GaP, Zn at the Ga position neighboring Zn at the Ga position, charge -1, spin 1/2, about C2v symmetry, nucleus: P with 4 Ga at 2.36 to 2.38 Å, 7.7 Å from the atom with the most spin, mean of 2 alike / r2SCAN on HSE06 geometries (remark: probably depends on the cell's size; the isotropic part lacks core polarization) / A_iso(³¹P) 16.4 MHz / b(³¹P) (A∥ = a + 2b) 10.7 MHz